Calculated properties

PBEsol predicts that YTiCu6 in Pmm2 has an enthalpy of formation of -0.1 eV per atom. HSE06 predicts that C₆H₁₈Cr₂N₁₂ in #148 (pressurized to 2 GPa) has a theoretical energy band gap of 4.5 eV. r2SCAN predicts that MgAs₂O₆ in #113 (remark: doubtful: two programs disagree under PBEsol) has an enthalpy of formation of -1.6 eV per atom. rSCAN predicts that ordered Cs₀.₅K₀.₅SnAs in #156 has an average volume per atom of 34 A^3/atom. LDA gives H-phase AlTi₂N an electronic DOS in a window of about ±0.2 eV centered on the Fermi energy of 0.472 states/eV per atom. r2SCAN predicts that Ru₂Co₃Si₅ in #12 has a ρ of 7.490 g/cm^3, an average nearest-neighbor distance of 2.296 angstrom, a unit cell dimension a of 11.70 angstrom, a unit cell dimension b of 4.187 angstrom, a c-axis length of 4.869 angstrom and a lattice angle β of the conventional cell of 105.1 degrees. HSE06 gives Cd₃PbTe₄ in #160 (with the lattice vectors of PbZn₃Te₄) an average nearest-neighbor distance of 2.744 angstrom and a mean Cd-site bond distance (CN = 4) of 2.713 angstrom. SevenNet-0 (machine-learned potential) gives Pd₅Ba₆O₁₅ in #155 a stiffness matrix element C44 of 24.84 GPa, a ν_H of 0.338, a polycrystalline longitudinal sound velocity of 4.444 km s⁻¹, a v_t (polycrystal) of 2.201 km s⁻¹ and a Debye temperature Θ_D from the average sound velocity of 290.9 K. PBEsol predicts that BiGaMg₂O₆ in #146 has an average volume per atom of 11 A^3/atom. r2SCAN gives V3Pt5 in P4/mmm a stiffness matrix element C33 of 401.7 GPa, a stiffness matrix element C44 of 114.3 GPa, a ν_H of 0.301, a polycrystalline longitudinal sound velocity of 5.020 km s⁻¹, a v_t (polycrystal) of 2.677 km s⁻¹ and a Debye temperature Θ_D from the average sound velocity of 366.5 K. PBEsol gives NdLiSe₂ in #166 a ρ of 5.481 g/cm^3, an average nearest-neighbor distance of 2.850 angstrom, a unit cell dimension a of 4.133 angstrom, a c-axis length of 18.99 angstrom and a mean Li-site bond distance (CN = 6) of 2.836 angstrom. AM05 gives SrBa₂I₆ in #189 (remark: doubtful: it includes the strain energy of another functional's geometry) an enthalpy of formation of -1.8 eV per atom. PBEsol gives Ru₄W in #87 an average volume per atom of 14 A^3/atom. optB88-vdW gives Sn₃CdTeSe₃ in #38 (remark: doubtful: it includes the strain energy of another functional's geometry) an enthalpy of formation of -0.5 eV per atom. PBEsol predicts that CoRhRu in #156 has an enthalpy of formation of 0.1 eV per atom. PET-OMat-S (machine-learned potential) gives Pt₃Fe₃Mn₂ in #166 (remark: not the ground state) a stiffness matrix element C44 of 48.96 GPa, a ν_H of 0.323, a polycrystalline longitudinal sound velocity of 4.269 km s⁻¹, a v_t (polycrystal) of 2.184 km s⁻¹ and a Debye temperature Θ_D from the average sound velocity of 302.3 K. PET-OMat-S (machine-learned potential) gives SnIrHf in #216 a modulus of rigidity (Hill average) of 19.18 GPa, a Young's modulus E in the Hill approximation of 54.98 GPa, an energy difference ΔE with respect to the P6̄2m phase of 10.95 meV per atom, a ν_H of 0.433, a polycrystalline longitudinal sound velocity of 3.590 km s⁻¹ and a v_t (polycrystal) of 1.234 km s⁻¹. HSE06 predicts that SnCo₂La₂ in #166 has an electronic DOS in a window of about ±0.2 eV centered on the Fermi energy of 0.621 states/eV per atom. r2SCAN gives HfTiPd2Ni2Al2 in Pmn21 a theoretical energy band gap of 0.0 eV. optB88-vdW predicts that ReSTe in #186 has a theoretical energy band gap of 0.0 eV. PBEsol gives GaNiPdMn in #119 ((001) biaxial strain, ε = -1%) an average volume per atom of 13 A^3/atom. LDA gives RhTiLiGe in #216 (with the lattice vectors of LiHfRhGe) a modulus of rigidity (Hill average) of 61.16 GPa, a Young's modulus E in the Hill approximation of 155.1 GPa, a stiffness matrix element C11 of 156.1 GPa, a stiffness matrix element C12 of 88.68 GPa and a stiffness matrix element C44 of 91.08 GPa. PBEsol gives RhPt8 in I4/mmm (remark: without LO-TO splitting) a maximum zone-center phonon frequency (no LO-TO splitting) of 188 cm⁻¹. SevenNet-0 (machine-learned potential) gives NiAuSn6 in R-3 (remark: without LO-TO splitting) a maximum zone-center phonon frequency (no LO-TO splitting) of 176 cm⁻¹. PET-MAD-S 1.6 (machine-learned potential) predicts that BiZr₅ in #65 has a modulus of rigidity (Hill average) of 29.11 GPa, a Young's modulus E in the Hill approximation of 78.70 GPa, a ν_H of 0.352, a polycrystalline longitudinal sound velocity of 4.008 km s⁻¹, a v_t (polycrystal) of 1.915 km s⁻¹ and a Debye temperature Θ_D from the average sound velocity of 224.9 K. rMS-RPBEl gives Pt4S in P-421c (at 2.5 GPa) an average volume per atom of 15 A^3/atom. rVV10 predicts that C₁₀H₁₀F₆IN₂P in #12 ((100) biaxial strain, ε = -1.5%) (remark: doubtful) has an electron effective mass of 2.61 mₑ. HSE06+D3 gives C16H8F6O6S2 in P-1 (at 1.5 GPa) (remark: doubtful: two programs disagree under rVV10) a relative volume change of -8.785 %. r2SCAN+rVV10 gives Ca₂Sr₂Sb₂Te in #139 a harmonic mean of the directional hole effective masses of 0.321 mₑ. HSE06 predicts that SnZnO₃ in #127 has a strong optical absorption onset E_onset at 10 μm⁻¹ of 4.018 eV, an optical reflectivity at a wavelength of 589 nm of 12.96 %, a n(589 nm) of 2.125, an extinction coefficient κ (λ = 589 nm) of 0.000, a n(193 nm) of 2.175 and an extinction coefficient κ (λ = 193 nm) of 0.661. PBEsol+U+SOC predicts that wolframite-type MoNiO₄ has a total magnetic moment per atom of 0.3 μB per atom. rVV10 gives C₁₂H₁₀I₂ZnN₂O₄ in #2 (remark: doubtful: the cell isn't fully relaxed) a harmonic mean of the directional hole effective masses of 0.729 mₑ, a modulus of rigidity (Hill average) of 6.13 GPa, a Young's modulus E in the Hill approximation of 16.04 GPa and a ν_H of 0.309.